Calculated properties

MnNiF₄ in Cmmm, neutral fluorine vacancy (V_F) (next to 1 Mn and 2 Ni), 24-atom simulation cell; PBE+U; total magnetization of the cell: 13 μB; largest atomic spin magnetic moment: 4.733 μB
In2Ga2AsSb3 in P1, neutral Ga vacancy (next to 4 Sb), 32-atom cell; r2SCAN+D4 (remark: doubtful); total magnetization of the cell: 0.500 μB; largest atomic spin magnetic moment: 0.157 μB
WMoO6 in P4cc, Ta substituting for Mo, 1 in 4; GGA-PBEsol (remark: doubtful: the moment doesn't fit the electron count, so bands are partly filled on this k-mesh); total magnetization of the cell: 0.530 μB; largest atomic spin magnetic moment: 0.054 μB
Li₂TaNbO₆ in R3, palladium substituting for lithium (Pd_Li) (site 2 of 2), 1 in every 8 substituted; LAK; total magnetization of the cell: 1 μB; largest atomic spin magnetic moment: 0.789 μB